First-principles data

Formula  Symmetry  Theory  Result
C4H16Cl6N2Sn  Pnnm  r2SCAN+rVV10  electrons per atom (filled shells, N 2p) 3.5; band centre from the valence band top (filled shells, N 2p) -6.86 eV; electrons per atom (filled shells, H 1s) 0.6; band centre from the valence band top (filled shells, H 1s) -5.02 eV; electrons per atom (filled shells, Sn 5s) 1.0; band centre from the valence band top (filled shells, Sn 5s) -7.74 eV
BiCu2AlSe4  I-42m  r2SCAN+rVV10  electrons per atom (filled shells, Bi 6s) 2.0; band centre from the valence band top (filled shells, Bi 6s) -11.06 eV; electrons per atom (filled shells, Bi 6p) 2.3; electrons per atom (filled shells, Cu 3d) 9.8; band centre from the valence band top (filled shells, Cu 3d) -1.84 eV; electrons per atom (filled shells, Al 3p) 1.7
Sr3Al2Sn3  Cmcm  r2SCAN  electrons per atom (filled shells, Al 3p) 2.3; band centre from the Fermi level (filled shells, Al 3p) -3.38 eV; electrons per atom (filled shells, Sn 5s) 1.5; band centre from the Fermi level (filled shells, Sn 5s) -7.36 eV; electrons per atom (filled shells, Sn 5p) 3.5; band centre from the Fermi level (filled shells, Sn 5p) -2.29 eV
Ca6Rh2Sn  Immm  r2SCAN  electrons per atom (filled shells, Rh 4d) 9.0; band centre from the Fermi level (filled shells, Rh 4d) -1.95 eV; electrons per atom (filled shells, Sn 5s) 1.7; band centre from the Fermi level (filled shells, Sn 5s) -7.17 eV; electrons per atom (filled shells, Sn 5p) 4.3; band centre from the Fermi level (filled shells, Sn 5p) -1.72 eV
Tm4RhIn  F-43m  r2SCAN  electrons per atom (filled shells, Tm 5d) 2.0; band centre from the Fermi level (filled shells, Tm 5d) -1.76 eV; electrons per atom (filled shells, Rh 4d) 8.4; band centre from the Fermi level (filled shells, Rh 4d) -2.84 eV; electrons per atom (filled shells, In 5s) 1.1; band centre from the Fermi level (filled shells, In 5s) -5.95 eV
Y4PtInGe4  C2/m  r2SCAN  electrons per atom (filled shells, In 5p) 2.1; band centre from the Fermi level (filled shells, In 5p) -3.26 eV; electrons per atom (filled shells, Ge 4s) 1.3; band centre from the Fermi level (filled shells, Ge 4s) -9.10 eV; electrons per atom (filled shells, Ge 4p) 3.0; band centre from the Fermi level (filled shells, Ge 4p) -3.16 eV
NbVB  I4/mmm  r2SCAN  electrons per atom (filled shells, Nb 4d) 4.1; band centre from the Fermi level (filled shells, Nb 4d) -2.37 eV; electrons per atom (filled shells, V 3d) 4.0; band centre from the Fermi level (filled shells, V 3d) -1.90 eV; electrons per atom (filled shells, B 2p) 2.6; band centre from the Fermi level (filled shells, B 2p) -2.81 eV
AgCuCdSiTe4  I-4  r2SCAN+rVV10  electrons per atom (filled shells, Ag 4d) 9.9; band centre from the valence band top (filled shells, Ag 4d) -4.14 eV; electrons per atom (filled shells, Cu 3d) 9.8; band centre from the valence band top (filled shells, Cu 3d) -2.19 eV; electrons per atom (filled shells, Cd 4d) 10; band centre from the valence band top (filled shells, Cd 4d) -9.01 eV
LaMgPtAl  Amm2  r2SCAN  electrons per atom (filled shells, Al 3p) 2.4; band centre from the Fermi level (filled shells, Al 3p) -2.61 eV
C7H5LaO7S  P-1  r2SCAN+rVV10  electrons per atom (filled shells, C 2p) 2.6; band centre from the valence band top (filled shells, C 2p) -5.06 eV; electrons per atom (filled shells, O 2p) 4.8; band centre from the valence band top (filled shells, O 2p) -3.95 eV; electrons per atom (filled shells, S 3p) 1.4; band centre from the valence band top (filled shells, S 3p) -7.51 eV
AgPtH2Cl8  C2/m  r2SCAN+rVV10  electrons per atom (filled shells, Cl 3p) 5.3; band centre from the valence band top (filled shells, Cl 3p) -2.43 eV
CaPd2Bi  Pmmn  r2SCAN  electrons per atom (filled shells, Pd 4d) 9.5; band centre from the Fermi level (filled shells, Pd 4d) -2.72 eV; electrons per atom (filled shells, Bi 6s) 1.8; band centre from the Fermi level (filled shells, Bi 6s) -11.37 eV; electrons per atom (filled shells, Bi 6p) 3.8; band centre from the Fermi level (filled shells, Bi 6p) -3.16 eV
Sc4PdGa  Cm  r2SCAN  electrons per atom (filled shells, Ga 4p) 2.8; band centre from the Fermi level (filled shells, Ga 4p) -2.03 eV
BaPdSn4  Cmcm  r2SCAN  electrons per atom (filled shells, Ba 5p) 6.0; band centre from the Fermi level (filled shells, Ba 5p) -13.97 eV; electrons per atom (filled shells, Pd 4d) 9.3; band centre from the Fermi level (filled shells, Pd 4d) -3.65 eV; electrons per atom (filled shells, Sn 5s) 1.6; band centre from the Fermi level (filled shells, Sn 5s) -7.06 eV
C11H9BrN2O2  P-1  r2SCAN+rVV10  electrons per atom (filled shells, C 2p) 2.7; band centre from the valence band top (filled shells, C 2p) -5.12 eV; electrons per atom (filled shells, H 1s) 0.6; band centre from the valence band top (filled shells, H 1s) -6.06 eV; electrons per atom (filled shells, O 2p) 4.6; band centre from the valence band top (filled shells, O 2p) -4.55 eV
RbTlMoS4  Cmcm  r2SCAN+rVV10  electrons per atom (filled shells, Rb 4p) 6.0; band centre from the valence band top (filled shells, Rb 4p) -10.45 eV; electrons per atom (filled shells, Tl 6s) 1.9; band centre from the valence band top (filled shells, Tl 6s) -4.26 eV; electrons per atom (filled shells, Tl 6p) 0.9; electrons per atom (filled shells, Mo 4d) 4.9
CsAg2TaS4  Ama2  r2SCAN+rVV10  electrons per atom (filled shells, Cs 5p) 6.0; band centre from the valence band top (filled shells, Cs 5p) -7.98 eV; electrons per atom (filled shells, Ag 4d) 9.7; band centre from the valence band top (filled shells, Ag 4d) -3.57 eV; electrons per atom (filled shells, Ta 5d) 3.8; electrons per atom (filled shells, S 3p) 4.7
Ti4Fe3Co2  P-3m1  r2SCAN  electrons per atom (filled shells, Ti 3d) 2.9; band centre from the Fermi level (filled shells, Ti 3d) -2.25 eV; electrons per atom (filled shells, Fe 3d) 6.8; band centre from the Fermi level (filled shells, Fe 3d) -2.40 eV; electrons per atom (filled shells, Co 3d) 7.8; band centre from the Fermi level (filled shells, Co 3d) -2.70 eV
MnTeS4  P2/m  r2SCAN+rVV10  electrons per atom (filled shells, Mn 3d) 5.3; band centre from the Fermi level (filled shells, Mn 3d) -3.94 eV; electrons per atom (filled shells, Te 5s) 1.9; band centre from the Fermi level (filled shells, Te 5s) -11.98 eV; electrons per atom (filled shells, Te 5p) 3.0; electrons per atom (filled shells, S 3p) 4.5
Ba2CuSi2O7  P-421m  r2SCAN  electrons per atom (filled shells, Ba 5p) 5.9; band centre from the valence band top (filled shells, Ba 5p) -10.84 eV; electrons per atom (filled shells, Cu 3d) 9.2; band centre from the valence band top (filled shells, Cu 3d) -1.58 eV; electrons per atom (filled shells, Si 3p) 0.9; band centre from the valence band top (filled shells, Si 3p) -4.44 eV
LaMgNiGa2  Imm2  r2SCAN  electrons per atom (filled shells, La 5d) 2.3; band centre from the Fermi level (filled shells, La 5d) -2.08 eV; electrons per atom (filled shells, La 4f) 0.2; band centre from the Fermi level (filled shells, La 4f) -1.32 eV; electrons per atom (filled shells, Ni 3d) 8.9; band centre from the Fermi level (filled shells, Ni 3d) -1.61 eV
UNpSbN2  I4mm  r2SCAN  electrons per atom (filled shells, N 2p) 3.6; band centre from the Fermi level (filled shells, N 2p) -3.88 eV
CsAlH5As3O12  Cc  r2SCAN  electrons per atom (filled shells, As 4s) 0.6; band centre from the valence band top (filled shells, As 4s) -8.94 eV; electrons per atom (filled shells, As 4p) 1.2; band centre from the valence band top (filled shells, As 4p) -4.84 eV; electrons per atom (filled shells, O 2p) 5.0; band centre from the valence band top (filled shells, O 2p) -2.60 eV
CsSrPuBr6  P-31c  r2SCAN+U  electrons per atom (filled shells, Cs 5p) 6.0; band centre from the valence band top (filled shells, Cs 5p) -7.34 eV; electrons per atom (filled shells, Pu 6d) 1.8; electrons per atom (filled shells, Pu 5f) 5.2; band centre from the valence band top (filled shells, Pu 5f) -0.56 eV; electrons per atom (filled shells, Br 4p) 5.5
La4AcN5  Immm  r2SCAN  electrons per atom (filled shells, Ac 5f) 0.4; band centre from the valence band top (filled shells, Ac 5f) -2.45 eV; electrons per atom (filled shells, N 2p) 4.0; band centre from the valence band top (filled shells, N 2p) -1.47 eV
Sr3Al2TiO9  P-3m1  r2SCAN  electrons per atom (filled shells, Al 3p) 0.6; band centre from the Fermi level (filled shells, Al 3p) -3.69 eV; electrons per atom (filled shells, Ti 3d) 2.0; band centre from the Fermi level (filled shells, Ti 3d) -3.10 eV; electrons per atom (filled shells, O 2p) 5.1; band centre from the Fermi level (filled shells, O 2p) -2.09 eV
Ba4Sb2SiS11  Cmc21  r2SCAN+rVV10  electrons per atom (filled shells, S 3p) 4.8; band centre from the valence band top (filled shells, S 3p) -2.68 eV
YbCrPoO6  P-31c  r2SCAN  electrons per atom (filled shells, Yb 5d) 1.0; band centre from the valence band top (filled shells, Yb 5d) -3.98 eV; electrons per atom (filled shells, Yb 4f) 13.1; band centre from the valence band top (filled shells, Yb 4f) -1.86 eV; electrons per atom (filled shells, Cr 3d) 4.0; band centre from the valence band top (filled shells, Cr 3d) -2.53 eV
Mo2Mn6P3  Pmmn  r2SCAN  electrons per atom (filled shells, Mo 4d) 5.5; band centre from the Fermi level (filled shells, Mo 4d) -2.91 eV; electrons per atom (filled shells, Mn 3d) 5.8; band centre from the Fermi level (filled shells, Mn 3d) -2.56 eV; electrons per atom (filled shells, P 3p) 3.7; band centre from the Fermi level (filled shells, P 3p) -5.53 eV
Rb2TlBi  P21/m  r2SCAN+rVV10  electrons per atom (filled shells, Rb 4p) 6.0; band centre from the valence band top (filled shells, Rb 4p) -12.23 eV; electrons per atom (filled shells, Tl 6s) 1.7; band centre from the valence band top (filled shells, Tl 6s) -5.93 eV; electrons per atom (filled shells, Tl 6p) 1.8; electrons per atom (filled shells, Bi 6s) 1.7
CoPt3  Cmmm  r2SCAN  electrons per atom (filled shells, Co 3d) 7.6; band centre from the Fermi level (filled shells, Co 3d) -2.74 eV; electrons per atom (filled shells, Pt 5d) 9.0; band centre from the Fermi level (filled shells, Pt 5d) -3.67 eV
Ti6AgBi2  P-62m  r2SCAN  electrons per atom (filled shells, Bi 6p) 3.8; band centre from the Fermi level (filled shells, Bi 6p) -3.71 eV